bare p(2×2) buckled-dimer (100) surface of silicon modified by adding 3.4 HCl per square nanometer, recoil ejection of Cl from the surface, kick along the outward normal to the Cl atom, which has 1 Cl-Si bond to the surface and is outermost, 1.18 nm² cell at 0 K / r²SCAN+rVV10 on r²SCAN geometries (remark: the same calculation in r2SCAN missed its lab check on differences between elements' cohesive energies) / frozen-atom removal energy (to take neutral Cl far away with every atom frozen) 4.22 eV
solid Co(C9H15O2)3 (C9H15O2 has SMILES CCCCC(C(C)=O)=C(C)[O-]), molecular crystal, space group P-1, 2 formula units per primitive cell / r²SCAN+rVV10//rev-vdW-DF2 (remark: the same calculation in rev-vdW-DF2 missed its lab check on differences between like compounds; melting and decomposition are ignored; a very soft mode may overstate the entropy and pressure) / log10 of the vapor pressure in Pa (25 °C) -14.3 / log10 of the vapor pressure in Pa (200 °C) -0.9 / log10 of the vapor pressure in Pa (250 °C) 1.3 / log10 of the vapor pressure in Pa (300 °C) 3.0 / sublimation temperature at a vapor pressure of 1 Torr 547 K
non-crystalline SiO$_2$ carrying 4.1 Si-CH$_3$ moieties per nm², etch step (*O)3Si(CH3) + HF(g) + H2O(g) → (*O)2SiF(CH3) + *OH + H2O(g) (HF breaking the Si-O back bond, with H2O as the proton's relay), at the Si that starts bonded to O at 1.62, O at 1.64, O at 1.67 and C at 1.85 Å, whose 1.62 Å bond breaks, 1.45 nm² cell / HSE06-D3(BJ)//r²SCAN+rVV10 (remark: may include the release of crowding strain; one patch of a glass that a learned potential made; one site of one small amorphous model) / calculated gap of the thin slab with its surface states (after the step, with any gaseous product gone) 6.55 eV / highest occupied level of the slab (after the step, with any gaseous product gone, relative to vacuum) -7.56 eV / lowest unoccupied level of the slab (after the step, with any gaseous product gone, relative to vacuum) -1.01 eV
amorphous InGaZnO4 (cooled at 270 K/ps), In atom (bonded to 5 O; 4.00 Å from the defect) at interstitial H (charge -1; as H on metal; nearest metals In at 1.8 Å, Zn at 2.0 Å, Zn at 2.5 Å, Ga at 3.2 Å and Zn at 3.2 Å) / HSE06 on r²SCAN geometries (remark: such values missed their lab check, which had only other elements; a learned potential made the glass; usually not the lowest form at this charge; includes a lasting rearrangement of the glass) / quadrupole coupling C_Q of ¹¹⁵In 372 MHz
Mo in place of one Si atom 2.5 Å below the Ni/Si-terminated NiSi(111) surface, axes b < a < c / r²SCAN+rVV10 on rescaled rev-vdW-DF2 geometries (remark: the same calculation in rev-vdW-DF2 missed its lab check on pure metals; a whole plane shifted sideways, so it may depend on the slab's size) / substitution energy (Mo taken from solid Mo, Si returned to solid Si) 2.22 eV / segregation energy (from the like site 4.9 Å deep, negative if this site is favored) -0.58 eV
4H-SiC, point defect $\mathrm{v_{Si}}$, on the quasi-cubic site of Si, net spin 2 μB at charge -2 and 1 μB at charge -3 / DD-r²SCAN / transition level above valence band (-2/-3) 2.87 eV / transition level below conduction band (-2/-3) 0.63 eV
bare Cu(111), full inhibitor layer of benzotriazole (bound by benzotriazole → C6H4N3* + ½ H2), 1.48 nm² cell, 4.7 molecules per nm² / rev-vdW-DF2//r²SCAN+rVV10 (remark: r2SCAN+rVV10 missed its lab check on layers' densities and losses) / mean reaction energy per molecule -0.91 eV / reaction energy of putting back the most weakly held molecule -0.62 eV
calcium silver germanide (CaAg$_2$Ge$_2$) (I4/mmm) / PBEsol (remark: not checked against measurements) / Fermi surface area summed over both spins 20.2 Å⁻² / mean Fermi velocity 9.25 ×10⁵ m/s / density of states at the Fermi level 0.274 states/(eV atom)
the gas-phase reaction SiMe(OMe)3 + HF → SiMeF(OMe)2 + MeOH / CCSD(T)//PBE0-D3(BJ) (remark: not checked against measurements; the barrier from the reactants' complex may be much higher) / activation enthalpy at 298 K (one step, from separated reactants) 58.7 kJ/mol
amorphous SiBCN with 8 at.% H (Si$_{28}$B$_{24}$N$_{54}$C$_8$H$_{10}$ model), one Ne atom, at one cell's bottleneck, in a ring of 6 Si, 3 B, 2 C and 7 N atoms, centred 1.53 Å from the nearest atom of the undisturbed glass, closest contact Ne to H 1.89 Å, at the transition state / r²SCAN+rVV10 (remark: the glass is a bond-switching model) / harmonic wavenumber of the guest with the glass held still (highest mode) 280 cm-1 / harmonic wavenumber of the guest with the glass held still (2nd highest mode) 110 cm-1
electron-impact cracking of Fe(C$_4$H$_6$)(CO)$_3$ gas to Fe(C$_4$H$_6$)(CO)$_2$⁺ + CO + 2e⁻, ligand: butadiene / PBE0-D3(BJ)//ωB97X-D3(BJ) (remark: not checked against measurements; the double hybrid and the other functionals disagree; a ground state's spin is unsure) / thermochemical threshold energy at 0 K 8.56 eV
In-doped polar orthorhombic Hf$_{0.5}$Zr$_{0.5}$O$_2$ (Pca2₁) with In on 12.5% of cation sites and charge-compensating vacancies on 3.12% of O sites, stress-free, one quasi-random Hf14Zr14In4O62 cell, single domain, axis 1 the long one and 3 along the polarization as counted from fluorite / HSE06 (remark: not checked against measurements) / piezoelectric constant e31 -1.36 C/m² / piezoelectric constant e32 -1.37 C/m² / piezoelectric constant e15 -0.08 C/m² / piezoelectric constant e24 0.51 C/m²
Au (Fm-3m), Nb on Au's site / PBEsol (remark: this method missed its lab check) / isotropic principal value of the elastic dipole (positive if it expands the crystal) 0.7 eV
chlorine-on-oxygen substitutional defect in Ga$_2$O$_3$ (amorphous), charge -1, as a chloride ion, with two electrons trapped near it, with Cl bonded to Ga at 2.22 Å / r2SCAN (remark: a learned potential made the glass; the ion has left its site, so it's more like an interstitial near a neutral vacancy) / highest harmonic wavenumber of the defect's atoms, with the host held 320 cm-1 / Bader charge of that Cl -0.66 e
freestanding (110)-oriented HfO$_2$ thin film 8 cation layers thick, cut from the ferroelectric orthorhombic Pca2_1 phase, polar axis c, at -1.5% biaxial strain, bare / PBEsol on r²SCAN+rVV10 geometries (remark: not checked against measurements) / surface energy (mean of both faces, relative to the equally strained crystal) 1.76 J/m2 / energy relative to the bulk monoclinic (P21/c) phase without strain 569.0 meV per cation / energy of the equally strained crystal that it was cut from relative to the bulk monoclinic (P21/c) phase without strain 82.0 meV per cation / magnitude of the difference between its faces' vacuum levels 0.01 eV
oxygen vacancy with 2 incorporated chlorine atoms near the interface of amorphous SiO$_2$ on amorphous InGaZnO$_4$, 0.8 Å into the amorphous InGaZnO4 from interface 1 / r2SCAN (remark: one site in one model; a metastable level in HSE06; includes a wider rearrangement of the stack; the same calculation in HSE06 missed its lab check) / transition level above valence band of amorphous InGaZnO4 (+1/0) 0.25 eV
α-Ge, point defect $\mathrm{Mn_{i}}$, in its lowest form at each charge / HSE06 / isotropic principal value of the elastic dipole (positive if it expands the crystal) (charge +2, Fermi level at the valence band top) 7.6 eV
gaseous Sb(SiH3), name: (silyl)antimony / binary-encounter-Bethe (BEB) theory on Hartree-Fock orbitals with an ωB97M-V threshold (remark: not checked against measurements) / electron-impact ionization rate coefficient (Maxwellian electrons, kT = 2 eV) 8.7e-16 m³/s / electron-impact ionization rate coefficient (Maxwellian electrons, kT = 3 eV) 5.1e-15 m³/s / electron-impact ionization rate coefficient (Maxwellian electrons, kT = 5 eV) 2.5e-14 m³/s / electron-impact ionization rate coefficient (Maxwellian electrons, kT = 10 eV) 9.7e-14 m³/s
solid Sn(hmds)(C7H11N2) (C7H11N2 has SMILES CN(C)Cc1ccc[n-]1), molecular crystal, space group P21/c, 4 formula units per primitive cell / rev-vdW-DF2 / mean Sn-N bond length 2.271 Å / shortest intermolecular C-H contact 2.61 Å / shortest intermolecular H-H contact 2.27 Å / shortest intermolecular N-H contact 2.93 Å / shortest intermolecular Sn-C contact 3.45 Å
gaseous Mn(EtCp)2, name: bis(ethylcyclopentadienyl)manganese / ωB97M-V//ωB97X-D3(BJ) (remark: a ground state's spin is unsure) / ground-state spin multiplicity 2
the transition state in the aqueous cleavage of the Zn-O bond of Zn(OH)(H2O)2-OZn(OH)(H2O)2 (a cluster model of an oxide of In, Ga, Zn or Sn, such as IGZO or ITO) by water (helped by NH3), 3 further explicit waters, etchant at 1 mol/L, hydrolysis; at this point: Zn-O breaks / ωB97M-V/SMD//B3LYP-D4 / intrinsic atomic orbital charge on the central Zn 1.53 e / intrinsic atomic orbital charge on the leaving O -1.12 e
bcc-Mo Σ19 (116)[1$\bar{1}$0] symmetric tilt grain boundary containing F, interstitial, 1.63 solute atoms per nm² / PBEsol + Landauer transport (remark: the same calculation in r2SCAN missed its lab check on pure metals' clean boundaries; may not be converged) / specific resistance added to the clean boundary's 0.102 fΩ m² / specific resistance 0.922 fΩ m² / mean electron reflection probability 54.0 % / Landauer conductance per area 0.5852 ×10¹⁵ S/m²
HF$_2$⁻-mediated Si–N bond scission in the SiCN model cluster Si(CH$_3$)$_3$-NHSiH$_3$ in water, 3 further explicit waters, etchant at 1 mol/L, associative path / PBE0-D3(BJ)/SMD//B3LYP-D4 (remark: this method missed its lab check; the change with temperature is unreliable; ωB97M-V's Si-N barriers are far below those from measured etch rates) / log10 of the Eyring rate per bond in s⁻¹ (80 °C, 1 mol/L of etchant) -1.1
aqueous conversion of [Ta(C2H4NO2)(OH)4] (distorted octahedral, singlet, ligand bound by 1 O on N and 1 carbonyl O, protonated at amide N) to [Ta(C2H4NO2)(OH)4(H2O)] (pentagonal bipyramidal, singlet, ligand bound by 1 O on N and 1 carbonyl O, protonated at amide N), balanced by liquid water; ligand, in any protonation state: acetohydroxamate / LC-ωPBE-D3(BJ)/SMD//B3LYP-D4 with no outer waters (remark: not checked against measurements) / standard Gibbs energy change at 25 °C 28.5 kJ/mol
aqueous half-reaction [Cu(SO3)(H2O)3] + e⁻ ⇌ [Cu(SO3)(H2O)]⁻ + 2 H2O, ligand, in any protonation state: sulfite / r²SCAN-D4/SMD//B3LYP-D4 with no outer waters and a literature proton hydration energy (remark: the same calculation in ωB97M-V/SMD missed its lab check; the method's mean absolute error on like measurements is 0.26 V) / standard reduction potential vs SHE -0.03 V
gas-phase reaction MoO2Br2 + SiH(OSiH3)3 → MoO2(Si(OSiH3)3)Br + HBr, second reactant: a molecular model of a hydride; surface modeled: silica / transition-state theory with Eckart tunneling on PBE0-D3(BJ)//ωB97X-D3(BJ) (remark: not checked against measurements; another of the model's groups binds in the highest saddle, which may lie too low) / log10 of the rate constant in cm³ molecule⁻¹ s⁻¹ (100 °C, high-pressure limit) -36.1 / log10 of the rate constant in cm³ molecule⁻¹ s⁻¹ (200 °C, high-pressure limit) -31.9 / log10 of the rate constant in cm³ molecule⁻¹ s⁻¹ (300 °C, high-pressure limit) -29.1 / log10 of the rate constant in cm³ molecule⁻¹ s⁻¹ (400 °C, high-pressure limit) -27.1
O-precovered Ru(0001) (0.25 ML, hcp sites, 2×2), C atom (in C2H6ClSi; bonded to 3 H and Si; one of 2 alike) of reacted SiMe2Cl2 (split into C2H6ClSi (on O and Ru) and Cl (on Ru)), coverage 0.99 per nm² / r²SCAN ΔSCF on r²SCAN+rVV10 geometries (remark: not checked against measurements; other products may be lower; the hole is probably overscreened in this small cell) / core-level C 1s binding-energy shift (relative to C bonded to 3 H and Si in gaseous SiMe2Cl2, after adding the adsorbate-free surface's work function) -0.87 eV / final-state (screening) part of the C 1s shift (relative to C bonded to 3 H and Si in gaseous SiMe2Cl2, after adding the adsorbate-free surface's work function) -1.56 eV
bare W(110), reaction C4H7O* + H2O → butanal + OH* at a full inhibitor layer of butanal (bound by butanal → C4H7O* + ½ H2; 4.0 per nm²), 1.48 nm² cell / r²SCAN+rVV10 / H-C distance at the transition state (a bond that the reaction forms) 1.45 Å / O-H distance at the transition state (a bond that the reaction breaks) 1.17 Å / C-W distance at the transition state (a bond that the reaction breaks, shortest of 4) 2.28 Å / C-W distance at the transition state (a bond that the reaction breaks, longest of 4) 2.55 Å / O-W distance at the transition state (a bond that the reaction breaks) 2.02 Å / lower bound on the transition state's imaginary frequency 1048 cm-1
amorphous indium gallium zinc oxide with an atomic ratio of In:Ga:Zn = 2:1:3, O atom (bonded to 1 In and 3 Zn at 1.99 to 2.17 Å), defect-free, quenched sample 2 / LAK on r²SCAN geometries (remark: such values missed their lab check; a learned potential made the glass) / quadrupole coupling C_Q of ¹⁷O 2.93 MHz
MoO(OH)Br$_2$* dissociation to MoOBr$_2$* and OH* on the silicon-terminated hexagonal MoSi$_2$(10$\bar{1}$1) surface / rev-vdW-DF2 / Mo-O distance in the transition state (breaking bond) 2.95 Å / magnitude of the transition state's imaginary frequency (rigid slab) 42 cm-1 / net Bader charge on the adsorbate in the transition state -2.09 e / zero-point correction to the forward barrier -0.02 eV
dissociative (e,2e) reaction of gas-phase CuCl(OH$_2$) leading to neutral Cu(OH$_2$) and the Cl⁺ ion / ωB97M-V//ωB97X-D3(BJ) (remark: not checked against measurements) / thermochemical threshold energy at 0 K 17.73 eV
aqueous equilibrium [CoCl5(H2O)]²⁻ ⇌ [CoCl5(OH)]³⁻ + H⁺ / PBE0-D3(BJ)/SMD//B3LYP-D4 with 12 explicit outer waters (remark: the same calculation in ωB97M-V/SMD missed its lab check; the method's mean absolute error on like measurements is 2.2 log units; a species may have a lower form; a closed shell was kept, though an open one is lower; a species often fell apart among outer waters) / pKa at 25 °C 7.4